Simulation summary

## hydroxylated (-111) face of monoclinic-phase ZrO2 bearing 4.5 bridging OH groups per square nanometer, surface Zr atom (bonded to 6 O, and to N of the adsorbate; 1.3 Å below the adsorbate-free surface's top heavy atom) beside intact adsorbed benzotriazole, coverage = 0.75/nm2
r2SCAN+rVV10 results
remark: at best metastable, as a reacted form is lower; a bond of the surface opens
shortest bond length Zr-O: 2.04 Å
longest bond length Zr-O: 2.22 Å
bond length Zr-N (to the adsorbate): 2.40 Å

## the aqueous cleavage of the Si-O bond of Si(OH)3-OAl(OH)3⁻ (a cluster model of a silicate of Al) by OH⁻, 3 further explicit waters, etchant at 1 mol/L, associative path
LC-ωPBE-D3(BJ)/SMD//B3LYP-D4 results
remark: this method missed its lab check; continuum solvation is poor at so high a charge; includes the metal's uptake of water; the metal may hold too few waters; forms with a further bridge, which can be much lower, were left out
Gibbs energy of the product complex relative to the separated reactants (25 °C): 14.8 kJ/mol

## polar orthorhombic hafnium oxide (Pca21), point defect Si_Hf, spin state with total moment 1 μB for defect charge -1 and 0 μB for defect charge -2
HSE results
remark: such values missed their lab check
emission width at 0 K (hole capture at charge -2): 0.61 eV

## Si–O bond cleavage in SiF3-OZr(OH)3 (zirconium silicate cluster model) by HF in aqueous solution, 3 additional explicit H₂O, etchant at 1 mol L⁻¹, associative reaction path
B3LYP-D4/C-PCM results
remark: this method missed its lab check; the metal has fewer neighbors than in many solids, so may react far more easily than its film; the metal may hold too few waters; forms with a further bridge, which can be much lower, were left out
Gibbs energy rise at 25 °C (between the two points that set ωB97M-V's barrier): 41.7 kJ/mol

## rutile tin dioxide (P42/mnm), point defect Pd_Sn, minimum-energy configuration at every charge state
HSE results
remark: not checked against measurements
change in formation energy at a hydrostatic volume change of -1.5% (charge 0): -95 meV
change in formation energy at a hydrostatic volume change of +1.5% (charge 0): 90 meV
change in formation energy at -2% biaxial strain in the (001) plane (charge 0): -165 meV
change in formation energy at +2% biaxial strain in the (001) plane (charge 0): 147 meV
change in formation energy at -1% strain under uniaxial stress along [100] (charge 0): -17 meV
change in formation energy at +1% strain under uniaxial stress along [100] (charge 0): 16 meV

## NH2- and H-passivated Si(100)-2×1 (one of each per dimer, NH2 lining one side of the row and H the other), C atom (in CHF2; bonded to H and 2 F, and to N of the surface) of reacted CF2 (turned into CHF2 (with H from the slab, on N)), coverage = 0.85/nm2
r2SCAN+rVV10 results
remark: other products may be lower
bond length C-H: 1.09 Å
shortest bond length C-F: 1.37 Å
longest bond length C-F: 1.40 Å
bond length C-N (to the surface): 1.38 Å
height above the adsorbate-free surface's top heavy atom: 1.1 Å

## atomic I adsorbate on the Al termination of Al3Ti(110) after preadsorption of Al(CH3) to a surface density of 5.7 per nm², surface cell area 1.4 nm²
rev-vdW-DF2 results
remark: this method missed its lab check on clean surfaces; the layer has a lower arrangement that the search missed; the search may have missed a lower arrangement of the layer
adsorption energy (negative if bound): -2.77 eV
change in adsorption energy from the clean surface (positive if weaker): -0.06 eV

## tungsten disilicide (WSi2) (I4/mmm), vacancy-mediated K diffusion, Si-site substitutional–vacancy pair, vacancy also on the Si site
optB86b-vdW on r2SCAN geometries results
remark: the same calculation in r2SCAN missed its lab check; may not be converged with the cell's size
activation energy of diffusion at a fixed vacancy concentration: 0.31 eV

## an O vacancy with added Cl near the interface of Al2O3 on Si(001), 0.2 Å into the amorphous Al2O3 from interface 1, the upper (001) face of Si against Al2O3
r²SCAN results
remark: one site in one model; not checked against measurements
binding energy (positive if bound) relative to a free Cl atom (charge 0 before and after): 1.21 eV
binding energy (positive if bound) relative to a free Cl atom (Fermi level at the VBM of Si): 2.16 eV
binding energy (positive if bound) relative to a free Cl atom (Fermi level at mid-gap of Si): 1.78 eV
binding energy (positive if bound) relative to a free Cl atom (Fermi level at the CBM of Si): 1.40 eV

## α-alumina (R-3c), (Y_Al–Ga_Al) defect complex, charge -1, spin 1/2, about C1 symmetry, nucleus: O with 3 Al at 1.84 to 1.94 Å and 1 Ga at 1.94 Å, 1.94 Å from the atom with the most spin
PBEsol on HSE06 geometries results
remark: this charge is never the stable one
isotropic ¹⁷O hyperfine coupling a: -122 MHz
axial ¹⁷O hyperfine coupling b (A∥ = a + 2b): -11.5 MHz
quadrupole coupling eQVzz/h of ¹⁷O: 1.86 MHz
net spin on the atom (in its Voronoi cell): 0.080 electrons

## antipolar Pbca phase of HfO2 with uncompensated oxygen vacancies at 3.12% of the oxygen sites, sharing the in-plane lattice of the polar phase's (001) film at -2% biaxial strain, in the orientation where its own energy is lowest, Hf32O62 computational cell
r2SCAN+rVV10 results
remark: not checked against measurements
energy relative to the polar Pca21 film: -45.9 meV per formula unit

## amorphous Ga-Zn-O with Ga:Zn = 1:1, O atom (bonded to 3 Zn; 2.51 Å from the defect) at an O vacancy with one H 2.2 Å away (charge -1; as H on metal; the missing O was bonded to 1 Ga and 3 Zn; the metals nearest to the vacant site are Ga at 1.5 Å, Zn at 1.7 Å, Zn at 1.8 Å, Zn at 2.0 Å and Ga at 3.3 Å)
r²SCAN results
remark: not checked against measurements; a learned potential made the glass; metals trap two of the electrons; without the cell's charged background, about 0.2 eV higher per unit of positive charge; with the core hole its sign may differ
initial-state O 1s binding-energy shift (relative to its element's mean in the defect-free film): -0.80 eV
initial-state O 1s binding-energy shift (relative to the same atom without the defect): -0.39 eV

## clean TiN(100) surface, surface N atom (bonded to 5 Ti, and to Zr of the adsorbate; 0.1 Å above the adsorbate-free surface's top heavy atom) beside the adsorbed product of the step ZrCl4 → ZrCl3* + Cl*, coverage = 0.86/nm2
RPBE ΔSCF on r2SCAN+rVV10 geometries results
remark: its lab check passed, but had no case like this; the product may have lower forms
core-level N 1s binding energy (from the Fermi level, calibrated to one measured line): 397.61 eV
core-level N 1s binding-energy shift (relative to the substrate's own line): 0.39 eV

## RhCl3* → RhCl2* + Cl* on a RhAl(110) slab (Al/Rh-terminated) with a preadsorbed Cl coverage of 5.9 nm⁻², surface cell area 1.01 nm²
RPBE//rev-vdW-DF2 results
remark: the saddle has no imaginary mode on a rigid slab; any barrier to entering the layer is left out
energy of the transition state relative to the gas-phase reactant: -1.11 eV

## SiH2F* on Co/Si-terminated CoSi2(110)
rev-vdW-DF2 results
shortest bond from adsorbate Si to surface Co: 2.28 Å
shortest bond from adsorbate Si to surface Si: 2.34 Å
shortest bond from adsorbate H to surface Co: 1.60 Å
F-Si bond length within the adsorbate: 1.61 Å
longest Si-H bond length within the adsorbate: 1.69 Å

## AlH(CH3)2 adsorbed on Al-terminated θ-CuAl2(001) precovered with 2.2 Me-amd per nm², 1.83 nm² cell, Me-amd: N,N'-dimethylacetamidinate
r2SCAN+rVV10//rev-vdW-DF2 results
remark: the same calculation in rev-vdW-DF2 missed its lab check on clean surfaces; the layer has a lower arrangement that the search missed; the clean surface's cell may differ in width
change in adsorption energy from the clean surface (positive if weaker): -0.50 eV